DFT results

When an isolated pair of neutral Mn and Cu atoms (lowest electronic state found) is calculated with scalar-relativistic r2SCAN, the energy of the HOMO with the atoms 2 Å apart is -4.13 eV and the energy of the HOMO with the atoms 2.2 Å apart is -4.21 eV.
We ran CCSD(T)//ωB97X-D3(BJ) on the H-loss channel forming SnCl⁻ in DEA to gaseous SnHCl (remark: not checked against measurements) and found that its thermochemical threshold at 0 K is 1.15 eV.